{"compound": "rhombohedral Ga2InB2P5(11-20)", "space_group": "R3m, rhombohedral", "system": "5.4 Å thick", "method": "hybrid DFT (HSE06)", "remark": "doubtful: the cells may differ in a second way, such as a distortion that only some of them made, so their differences needn't come from the stated change", "minimum distance between any two atoms [Å]": 1.861}
{"compound": "monoclinic PbSeO4", "method": "hybrid DFT (HSE06)", "minimum distance between any two atoms [Å]": 1.631}
{"compound": "In2GaSb3", "space_group": "C2/m", "method": "DFT (PBEsol)", "minimum distance between any two atoms [Å]": 2.873}
{"compound": "Fe2Pd8Sb", "space_group": "C2/m", "method": "DFT (PBEsol)", "minimum distance between any two atoms [Å]": 2.574}
{"compound": "monoclinic FeY2C2", "space_group": "C2/m, monoclinic", "method": "DFT (PBEsol)", "minimum distance between any two atoms [Å]": 1.833}
{"compound": "SrCeI4", "space_group": "C2/c", "method": "DFT (PBEsol)", "minimum distance between any two atoms [Å]": 3.241}
{"compound": "monoclinic BiSO3F", "space_group": "P21/m, monoclinic", "method": "DFT (PBEsol)", "minimum distance between any two atoms [Å]": 1.524}
{"compound": "Mn2Pd3Au6", "space_group": "C2/m", "method": "DFT (PBEsol)", "minimum distance between any two atoms [Å]": 2.776}
{"compound": "Ir2Co5", "space_group": "C2/m", "method": "DFT (r2SCAN)", "minimum distance between any two atoms [Å]": 2.558}
{"compound": "monoclinic Sc6SiTe5", "space_group": "C2/m, monoclinic", "method": "DFT (r2SCAN)", "minimum distance between any two atoms [Å]": 2.621}
{"compound": "monoclinic double perovskite NbScSr2O6", "method": "hybrid DFT (HSE06)", "minimum distance between any two atoms [Å]": 1.980}
{"compound": "monoclinic ordered Ba0.75Sr0.25", "space_group": "C2/m, monoclinic", "method": "DFT (r2SCAN)", "minimum distance between any two atoms [Å]": 4.493}